the reaction Ru(C2H5)Cp(CO)2* + O* → Ru(C2H4)Cp(CO)2* + OH* on Ru(10-15) precovered with 5.9 O per nm², 1.69 nm² cell by RPBE//rev-vdW-DF2 (remark: the layer rearranges into a higher form than its reference, and a lower one may exist; the search may have missed a lower arrangement of the layer; the clean surface was searched harder than the layer; the clean surface's cell may differ in width; it binds differently on the clean surface) -> E$_{TS}$(covered) − E$_{TS}$(clean), both relative to the gas phase 1.81 eV